DFT results

- NdRh₂P₂ in No. 129, (001) facet, outermost layer Nd, subsurface Rh: r²SCAN workfunction 2.75 eV
- Sr₅In₃ in No. 140, (112) facet, outermost layer a half layer of Sr, subsurface Sr: r²SCAN workfunction 2.49 eV